Computed values

- Sc2CrMnCSi2 (Cm), Cm site ordering, fraction of unlike pairs = 33%: DFT-PBEsol volume per atom 13.7 Å³ per atom